Computed values

a calculation of effective masses (r²SCAN on HSE06's structure, without spin-orbit coupling) predicts that MgPbS$_{8}$Sc$_{4}$ (space group F$\bar{4}$3m) has a magnitude of the exchange splitting of the valence band edge of 0.00 eV.